DFT results

With PBEsol, we obtain for a Ga dopant on a Ni site in monoclinic Mg4NiO5 (space group C2/m, No. 12) (site fraction 1/5) a calculated largest Eg near the Fermi energy of 1.025 eV and a calculated highest occupied to lowest unoccupied eigenvalue gap of 0.000 eV. With r2SCAN, we obtain for a neutral In vacancy in La2ZnIn (space group P4/mmm) (32-atom cell) a DOS near EF (about ±0.4 eV) of 0.865 states/eV per atom. Calculations on monoclinic ScHf2Zn9 (space group C2/m, No. 12) with HSE06 (remark: doubtful: it includes the strain energy of another functional's geometry) yield a formation enthalpy of -0.21 eV per atom. Calculations on cubic NbW2Mo (space group Fm-3m, No. 225) with HSE06 (remark: doubtful: it includes the strain energy of another functional's geometry) yield a formation enthalpy of -0.05 eV per atom. With r2SCAN, we obtain for Hg substituting for In (site 1 of 3) in Sr2In3 (space group C2/m) (1 in 18) a DOS near EF (about ±0.4 eV) of 0.675 states/eV per atom. With PET-MAD-S 1.6 (machine-learned potential), we obtain for a neutral missing Ga atom in tetragonal Sc2ZrGaN (space group P4/mmm, No. 123) (40 atoms per supercell, pure elements as reference) a formation energy E_f of 3.74 eV. Calculations on Na2Li3SbO5 (space group Cm) with PBEsol (remark: doubtful) yield a harmonic mean of the directional hole effective masses of 3.302 m₀. Calculations on the (100) surface of tetragonal CaAu4Cd2 (space group I4/mmm, No. 139) (film thickness 3.5 Å) with r2SCAN (remark: doubtful) yield a DOS near EF (about ±0.2 eV) of 0.473 states/eV per atom. Calculations on hexagonal GeSi5 (space group P-6m2, No. 187) with DD-RSH-CAM yield a calculated largest Eg near the Fermi energy of 0.905 eV and a calculated highest occupied to lowest unoccupied eigenvalue gap of 0.905 eV. With v2-sregTM, we obtain for a neutral missing Ta atom in a sheet of TaPdNiTe3 (cell size N_atoms = 36) a DOS near EF (about ±0.4 eV) of 0.578 states/eV per atom. Calculations on an Al dopant on a Si site (site 2 of 8) in monoclinic SnGe2Si4 (space group C2, No. 5) (site fraction 1/16) with r2SCAN+rVV10 yield a substitution energy of 0.33 eV. Calculations on tetragonal TiAg2Al9 (space group P4/mmm, No. 123) with AM05 yield a DOS near EF (about ±0.4 eV) of 0.419 states/eV per atom. With PBEsol, we obtain for a Ru dopant on a Fe site in triclinic FePt2Sn4 (space group P-1, No. 2) (site fraction 1/4) a substitution energy of 0.04 eV. Calculations on the (311) surface of body-centered cubic tantalum (film thickness 5.4 Å) with HSE12s (remark: doubtful: it includes the strain energy of another functional's geometry) yield a surface energy σ of 3.09 J m-2. In the lab, Ta (Im-3m) shows a mean surface energy of 2.5 J/m² (solid at melting point). Calculations on a neutral Y interstitial in YZrAs (space group I4/mmm) (30-atom cell) with PBEsol yield a DOS near EF (about ±0.4 eV) of 0.725 states/eV per atom. Calculations on CoPS (space group Pca21) with HSE06 (remark: doubtful: it includes the strain energy of another functional's geometry) yield a formation enthalpy of -0.61 eV per atom. Calculations on a Pt dopant on a Co site in tetragonal Co2ZrSi2 (space group I4/mmm, No. 139) (site fraction 1/10) with r2SCAN yield a lattice constant a of 3.735 angstrom, a cell parameter along the c axis of 9.704 angstrom, a ⟨d⟩ from the doped site to its 4 NNs of 2.350 angstrom and a volume change per atom of 1.947 %. With r2SCAN, we obtain for the (100) surface of tetragonal Sn2SiGe3 (space group I-4m2, No. 119) (6.3 Å slab, dangling bonds saturated with H) an EA of 3.55 eV. With HSE12s, we obtain for the (100) surface of monoclinic Ga7Al3 (space group C2/m, No. 12) (film thickness 22.2 Å) a calculated VBM–CBM gap of 0.00 eV. Calculations on a C dopant on a Ge site (site 1 of 11) in triclinic Ge11Si5 (space group P1, No. 1) (site fraction 1/44) with DD-PBE0 yield a calculated largest Eg near the Fermi energy of 0.729 eV and a calculated highest occupied to lowest unoccupied eigenvalue gap of 0.729 eV. With HSE06, we obtain for the (110) surface of TiNbCN (space group I41md) (9.2 Å film) (remark: doubtful: it includes the strain energy of another functional's geometry) a surface energy σ of 3.05 J m-2. Calculations on Bi3SbS6 (space group Cmc21) with r2SCAN yield a calculated VBM–CBM gap of 1.49 eV. Calculations on a neutral Se-on-Mo antisite in hexagonal NbMoS2Se2 (space group P-6m2, No. 187) (24 atoms per supercell, pure elements as reference) with rev-vdW-DF2 yield a formation energy E_f of 4.69 eV. With HSE06, we obtain for the (110) surface of cubic ZrRhCuIn (space group F-43m, No. 216) (film thickness 4.5 Å) (remark: doubtful: it includes the strain energy of another functional's geometry) a surface energy σ of 1.56 J m-2. With vdW-DF3-opt2, we obtain for an As dopant on a Bi site in tetragonal Ca4BiTe2Br (space group I4/mmm, No. 139) (site fraction 1/5) a calculated largest Eg near the Fermi energy of 1.131 eV and a calculated highest occupied to lowest unoccupied eigenvalue gap of 1.131 eV. Calculations on a neutral In interstitial in Y4InSnC2 (space group P-6m2) (32-atom cell) with r2SCAN (remark: doubtful: the result may have an error that comes from the set-up or the analysis) yield a maximum host-atom displacement of 1.995 angstrom. With r2SCAN+SOC, we obtain for the (110) surface of tetragonal BaAu2InSn (space group P4/nmm, No. 129) (film thickness 4.9 Å) a DOS near EF (about ±0.2 eV) of 0.650 states/eV per atom. With mBEEF, we obtain for the (010) surface of orthorhombic ScAgTe2O8 (space group Cmmm, No. 65) (film thickness 7.1 Å) a valence band maximum below the vacuum level of 6.13 eV. Calculations on a neutral missing Si atom (next to 2 Co, 4 Ni and 3 Pt) in monoclinic CoPt4Ni3Si4 (space group Pm, No. 6) (cell size N_atoms = 24) with r2SCAN yield an average outward displacement of the defect's nearest neighbors of 0.006 angstrom and a maximum host-atom displacement of 0.226 angstrom. Calculations on monoclinic Y4O2IBr3 (space group Cm, No. 8) with vdW-DF-cx yield a DOS near EF (about ±0.4 eV) of 0.526 states/eV per atom. Calculations on an Ag dopant on a Cu site in tetragonal CuTi2Te4 (space group I4_1/amd, No. 141) (site fraction 1/4) with PBEsol yield a substitution energy of 0.34 eV. With vdW-DF3-opt2, we obtain for the (010) surface of orthorhombic Y6Rh5Pd (space group Cmmm, No. 65) (film thickness 7.2 Å) an electron work function of 3.82 eV.